{"formula": "SiGe (Ge fraction 0.5)/Ge (substrate: Si0.5Ge0.5(110))", "xc": "HSE06 with spin–orbit coupling", "conduction band offset of the second layer with respect to the first layer [eV]": 0.0922, "valence band offset of the first layer with respect to the second layer [eV]": -0.536, "theoretical Eg(first layer) [eV]": 0.991, "theoretical Eg(second layer) [eV]": 0.548}